Crystal; Symmetry; System; Theory; Remark; Result
wurtzite GaN; P63mc; Ca on Ga's site next to Cd on Ga's site, charge -1, spin 1/2, about Cs symmetry; DD-PBE0 on HSE06 geometries; -; "sum of Ca atomic spin populations 0.03 electrons; sum of Cd atomic spin populations 0.02 electrons; sum of Ga atomic spin populations -0.01 electrons; sum of N atomic spin populations 0.96 electrons"
monoclinic HfO2; -; titanium–calcium complex (Ti_Hf–Ca_Hf), charge -1, spin 1/2, about C1 symmetry; DD-PBE0 on HSE06 geometries; this charge is never the stable one; "sum of Ca atomic spin populations 0.01 electrons; sum of Hf atomic spin populations -0.02 electrons; sum of O atomic spin populations 1.04 electrons; sum of Ti atomic spin populations -0.02 electrons"